Calculated properties

* otherwise clean Ge(001)-2×1, strained by +1.5% in its plane, reaction H* + H* → H2(g) (recombinative desorption) at neighbouring atoms of two dimers in one row (Ge-H and Ge-H), 2.64 nm² cell: transition-state theory on rev-vdW-DF2//r2SCAN+rVV10 (remark: r2SCAN+rVV10 missed its lab check on barriers) decadic logarithm of the kinetic constant for passing over the barrier, k in s⁻¹, at 300 °C 2.6, decadic logarithm of the kinetic constant for passing over the barrier, k in s⁻¹, at 400 °C 4.2, decadic logarithm of the kinetic constant for passing over the barrier, k in s⁻¹, at 500 °C 5.4
* OH-covered a-SiO₂ with 4.1 OH nm⁻², reaction O-H* + Si(nPr)(OMe)3 → O-Si(OMe)3* + C3H8 (first ligand exchange), 1.45 nm² surface cell: transition-state theory on r2SCAN+rVV10 (remark: this method missed its lab check on barriers; one patch of a glass that a learned potential made) log10 k (s⁻¹) for barrier crossing from the adsorbed state, 100 °C -14.4, log10 k (s⁻¹) for barrier crossing from the adsorbed state, 200 °C -8.6, log10 k (s⁻¹) for barrier crossing from the adsorbed state, 300 °C -4.9, log10 k (s⁻¹) for barrier crossing from the adsorbed state, 400 °C -2.3
* otherwise adsorbate-free Si(001)-(2×1) capped by one monolayer of Ge, reaction BH* → B* + H* (decomposition of an adsorbed fragment; the group's H moves to a surface Ge atom that is three or more bonds from its site) bridging neighbouring atoms of two dimers in one row (Ge and Ge), 2.36 nm² surface cell: transition-state theory on HSE06-D3(BJ)//r2SCAN+rVV10 (remark: r2SCAN+rVV10 missed its lab check on barriers; a lower path may exist; a spin crossing wasn't calculated; a state with two lone dangling bonds may have a lower, spin-polarized form; the reference surface relaxed to a lower form; the surface rearranged as it relaxed) decadic logarithm of the kinetic constant for passing over the barrier, k in s⁻¹, at 400 °C -6.9, decadic logarithm of the kinetic constant for passing over the barrier, k in s⁻¹, at 600 °C -2.2, decadic logarithm of the kinetic constant for passing over the barrier, k in s⁻¹, at 800 °C 0.8, decadic logarithm of the kinetic constant for passing over the barrier, k in s⁻¹, at 1000 °C 2.8
* clean GaN(0001) with N adatoms, strained by +1.5% in its plane, reaction 2 N (adatoms) → N2(g) (desorption of a group V dimer) at two adatoms in neighbouring hollows (bare N and bare N), not counting the cost of moving one adatom there from the 2×2 pattern, 1.08 nm² cell: transition-state theory on HSE06-D3(BJ)//r2SCAN+rVV10 (remark: not checked against measurements; a spin crossing wasn't calculated; its electronic state is in doubt) decadic logarithm of the kinetic constant for passing over the barrier, k in s⁻¹, at 700 °C -2.8, decadic logarithm of the kinetic constant for passing over the barrier, k in s⁻¹, at 900 °C 0.1, decadic logarithm of the kinetic constant for passing over the barrier, k in s⁻¹, at 1100 °C 2.1
* otherwise clean Si(001)-2×1 at ε∥ = −1.5%, reaction SiH2* → SiH* + H* (decomposition of an adsorbed fragment; the group's H moves to a surface Si atom that is bonded to its site) bridging neighbouring atoms of two dimers in one row (Si and Si), 2.29 nm² surface cell: transition-state theory on rev-vdW-DF2//r2SCAN+rVV10 (remark: r2SCAN+rVV10 missed its lab check on barriers; a spin crossing wasn't calculated; a state with two lone dangling bonds may have a lower, spin-polarized form) decadic logarithm of the kinetic constant for passing over the barrier, k in s⁻¹, at 400 °C 7.7, decadic logarithm of the kinetic constant for passing over the barrier, k in s⁻¹, at 600 °C 9.0, decadic logarithm of the kinetic constant for passing over the barrier, k in s⁻¹, at 800 °C 9.7, decadic logarithm of the kinetic constant for passing over the barrier, k in s⁻¹, at 1000 °C 10.3
* otherwise bare Si(001)-(2×1) with one Sn atom immediately beneath the site, reaction Cl* + H* → HCl(g) (recombinative desorption) at the two atoms of one dimer (Si-Cl and Si-H), 2.36 nm² surface cell: transition-state theory on r2SCAN+rVV10 (remark: this method missed its lab check on barriers; the products lie above the transition state; the saddle may be that of another motion) decadic logarithm of the kinetic constant for passing over the barrier, k in s⁻¹, at 400 °C -4.9, decadic logarithm of the kinetic constant for passing over the barrier, k in s⁻¹, at 600 °C -0.4, decadic logarithm of the kinetic constant for passing over the barrier, k in s⁻¹, at 800 °C 2.4, decadic logarithm of the kinetic constant for passing over the barrier, k in s⁻¹, at 1000 °C 4.3
* β-Si₃N₄(0001) with mixed NH₂ (6.0 per nm²) and NH (6.0 per nm²) termination, reaction N-BCl2* + N2H4 → N-BCl(NHNH2)* + HCl (co-reactant's ligand exchange; following N-H* + BCl3 → N-BCl2* + HCl; the grafted B is bonded to one NH of the surface), 1.50 nm² surface cell: transition-state theory on HSE06-D3(BJ)//r2SCAN+rVV10 (remark: r2SCAN+rVV10 missed its lab check on barriers; the products lie above the transition state) log10 k (s⁻¹) for barrier crossing from the adsorbed state, 400 °C 8.7
* hydroxyl-terminated β-Ga₂O₃(010), 5.8 terminal OH and 5.8 bridging OH per nm², reaction O-GaMe2* + H2O → O-GaMe(OH)* + CH4 (co-reactant's ligand exchange; following O-H* + GaMe3 → O-GaMe2* + CH4; the grafted Ga is bonded to one O and one OH of the surface), 1.37 nm² surface cell: transition-state theory on r2SCAN+rVV10 (remark: this method missed its lab check on barriers) log10 k (s⁻¹) for barrier crossing from the adsorbed state, 400 °C 7.0
* α-Al₂O₃(0001), hydroxylated, 15.3 bridging OH groups/nm², reaction O-H* + O-MoF5* → (O)2MoF4* + HF (later ligand exchange; following O-H* + MoF6 → O-MoF5* + HF; the grafted Mo is bonded to one O of the surface), 1.37 nm² surface cell: transition-state theory on HSE06-D3(BJ)//r2SCAN+rVV10 (remark: r2SCAN+rVV10 missed its lab check on barriers; a higher saddle may lie on the way; a lower path may exist) decadic logarithm of the kinetic constant for passing over the barrier, k in s⁻¹, at 100 °C -8.3, decadic logarithm of the kinetic constant for passing over the barrier, k in s⁻¹, at 200 °C -4.1, decadic logarithm of the kinetic constant for passing over the barrier, k in s⁻¹, at 300 °C -1.4, decadic logarithm of the kinetic constant for passing over the barrier, k in s⁻¹, at 400 °C 0.6
* OH-covered a-InGaZnO₄ with 6.9 OH nm⁻², reaction O-H* + O-W(NtBu)2(NMe2)* → (O)2W(NtBu)2* + HNMe2 (later ligand exchange; following O-H* + W(NtBu)2(NMe2)2 → O-W(NtBu)2(NMe2)* + HNMe2; the grafted W is bonded to one O and one OH of the surface), 1.16 nm² surface cell: transition-state theory on rev-vdW-DF2//r2SCAN+rVV10 (remark: r2SCAN+rVV10 missed its lab check on barriers; one patch of a glass that a learned potential made) decadic logarithm of the kinetic constant for passing over the barrier, k in s⁻¹, at 100 °C 1.1, decadic logarithm of the kinetic constant for passing over the barrier, k in s⁻¹, at 200 °C 3.6, decadic logarithm of the kinetic constant for passing over the barrier, k in s⁻¹, at 300 °C 5.2, decadic logarithm of the kinetic constant for passing over the barrier, k in s⁻¹, at 400 °C 6.3
* clean Al₀.₅Ga₀.₅N(10-10) surface, reaction NH3(g) → NH2* + H* (dissociative adsorption; NH2 goes to the Ga atom and H to the N atom) at two bonded surface atoms (bare Ga and bare N), 1.27 nm² surface cell: transition-state theory on HSE06-D3(BJ)//r2SCAN+rVV10 (remark: r2SCAN+rVV10 missed its lab check on barriers; one random arrangement of the alloy; the adsorbed state is at another site) log10 k (s⁻¹) for barrier crossing from the adsorbed state, 700 °C 7.9, log10 k (s⁻¹) for barrier crossing from the adsorbed state, 900 °C 8.8, log10 k (s⁻¹) for barrier crossing from the adsorbed state, 1100 °C 9.5
* AlN(0001) with 75% of the top-layer Al atoms terminated by OH and 25% by H₂O, etch step *Al + *OH + HF(g) + H2O(g) → *Al-F + H2O(g) + H2O(g) (HF turning OH into H2O, with H2O as the proton's relay), 1.00 nm² surface cell: transition-state theory on HSE06-D3(BJ)//r2SCAN+rVV10 (remark: not checked against measurements; a lower path may exist; other bonds change too; the polar slab has an unscreened field; the products lie above the transition state; the surface is metastable, as it has a lower form) log10 of the rate constant of crossing the barrier in s⁻¹ (from an intermediate, 25 °C) 0.6, log10 of the rate constant of crossing the barrier in s⁻¹ (from an intermediate, 250 °C) 6.1, log10 of the rate constant of crossing the barrier in s⁻¹ (from an intermediate, 600 °C) 9.0
* otherwise bare Si(001)-(2×1) with one Sb atom immediately beneath the site, reaction H* + H* → H2(g) (recombinative desorption) at neighbouring atoms of two dimers in one row (Si-H and Si-H), 2.36 nm² surface cell: transition-state theory on r2SCAN+rVV10 (remark: this method missed its lab check on barriers) decadic logarithm of the kinetic constant for passing over the barrier, k in s⁻¹, at 400 °C -2.2, decadic logarithm of the kinetic constant for passing over the barrier, k in s⁻¹, at 600 °C 1.6, decadic logarithm of the kinetic constant for passing over the barrier, k in s⁻¹, at 800 °C 3.9, decadic logarithm of the kinetic constant for passing over the barrier, k in s⁻¹, at 1000 °C 5.5
* otherwise H-covered diamond(111), reaction CH3* → CH2* + H* (decomposition of an adsorbed fragment; the group's H moves to a surface C atom that is two bonds from its site) at two neighbouring top atoms (C-CH3 and bare C), 0.88 nm² supercell: transition-state theory on r2SCAN+rVV10 (remark: this method missed its lab check on barriers) barrier-crossing rate constant at 700 °C expressed as log10(k/s⁻¹) 7.2, barrier-crossing rate constant at 900 °C expressed as log10(k/s⁻¹) 8.2, barrier-crossing rate constant at 1100 °C expressed as log10(k/s⁻¹) 8.9
* (110) facet of CuCl, ligand transfer Cl* + H(Me2amd) → Me2amd* + HCl (Me2amd = N,N'-dimethylacetamidinate), which hands Me2amd to a top Cu atom (originally bonded to 3 Cl), 1.60 nm² surface cell: transition-state theory on HSE06-D3(BJ)//r2SCAN+rVV10 (remark: r2SCAN+rVV10 missed its lab check on barriers; a higher saddle may lie on the way; the products lie above the transition state; the whole slab distorted, so it may not be the real surface) log10 k (k in s⁻¹) at 150 °C, starting from the adsorbed state -8.4, log10 k (k in s⁻¹) at 250 °C, starting from the adsorbed state -4.5, log10 k (k in s⁻¹) at 350 °C, starting from the adsorbed state -1.8
* Ir(111) with a terrace Br coverage of 1.0 nm⁻², etch step *IrBr + *Br → IrBr2(g) (the Ir is an adatom, and takes Br from the terrace), 1.02 nm² surface cell: transition-state theory on r2SCAN+rVV10 (remark: not checked against measurements; the products lie above the transition state; the saddle may be that of another motion) decimal logarithm of the rate constant for surmounting the barrier (s⁻¹) at T = 25 °C 7.1, decimal logarithm of the rate constant for surmounting the barrier (s⁻¹) at T = 250 °C 9.4, decimal logarithm of the rate constant for surmounting the barrier (s⁻¹) at T = 600 °C 10.6